Computed values

1. monoclinic ZrO<sub>2</sub> (space group P2<sub>1</sub>/c, No. 14), (H<sub>i</sub> + Al<sub>Zr</sub>) complex, charge -1, spin 1/2, about C1 symmetry, nucleus: Zr with 7 O at 2.08 to 2.41 Å, with the most spin: hybrid DFT (HSE06) (remark: not checked against measurements; this charge is never the stable one) ⁹¹Zr quadrupole coupling constant C<sub>Q</sub> -32.6 MHz, η<sub>EFG</sub> 0.84